{"formula": "ordered Hf₀.₇₅Zr₀.₂₅O₂", "sg": "P1", "case": "+1.5% (001) biaxial strain", "xc": "PBEsol", "calculated minimum direct energy gap [eV]": 4.207}
{"formula": "CaNa₂S₄Zr", "sg": "Pc", "xc": "HSE06", "calculated minimum direct energy gap [eV]": 2.750}